{"formula": "LaScV2O8", "sg": "No. 119", "xc": "WC", "remark": "doubtful: it includes the strain energy of another functional's geometry", "mixing energy relative to LaVO4 and ScVO4 in the I41/amd structure [meV/atom]": 61.17}